Compound  System  Theory  Remark  Result
ZrO2(001) (monoclinic, hydroxylated, bridging OH at 7.5 nm⁻²)  N atom (in C9H24N3Zr; bonded to 2 C and Zr, and to Zr of the surface) of the adsorbed product of the step O-H* + Zr(NEtMe)4 → O-Zr(NEtMe)3* + HNEtMe, coverage 0.93 × 10¹⁴ cm⁻²  HSE06 ΔSCF on r2SCAN+rVV10 geometries  not checked against measurements; the product may have lower forms  shift in nitrogen 1s binding energy from that of nitrogen bonded to 2 C and Zr in gaseous tetrakis(ethylmethylamino)zirconium 0.00 eV
wurtzite AlN with Mg on 25% of the cation sites and Ta on 12.5% of the cation sites  (0001) film at -3% biaxial strain, one quasi-random Al30Mg12Ta6N48 cell, uniform polarization reversal through the layered hexagonal structure  r2SCAN+rVV10  -  anion switching displacement relative to the cations (mean) 1.293 Å; path-averaged Z* per anion -2.92 e
amorphous gallium zinc oxide with an atomic Ga:Zn ratio of 2:1  O atom (of a hydroxyl; neighbours Ga at 1.84 Å (which has 4 O), Zn at 2.00 Å (4 O); H at 0.973 Å; 0.97 Å from the defect) at interstitial H (charge +1; as a hydroxyl; nearest metals Ga at 2.5 Å, Zn at 2.6 Å, Ga at 3.2 Å, Zn at 3.3 Å and Ga at 3.3 Å), 1 eV line broadening, absolute energy scale set by the measured peak of ZnO  LAK with a full core hole on r2SCAN geometries  not checked against measurements; a learned potential made the glass; includes a lasting rearrangement of the glass  σ_peak of the O K-edge absorption (single peak) 1.43 Mb
bare Pd(111) slab  surface Pd atom (bonded to 9 Pd, and to O of the adsorbate; level with the adsorbate-free surface's top heavy atom) beside intact adsorbed acetylacetone (enol), coverage 0.95 × 10¹⁴ cm⁻²  r2SCAN ΔSCF on r2SCAN+rVV10 geometries  its lab check passed, but had no case like this  BE(Pd 3d5/2) relative to the Fermi edge with single-line experimental calibration 335.11 eV; XPS chemical shift of Pd 3d5/2 from the substrate component 0.03 eV; initial-state part of BE(Pd 3d5/2) − BE(substrate Pd 3d5/2) -0.01 eV; core-hole screening contribution to the Pd 3d5/2 BE shift relative to the substrate signal 0.04 eV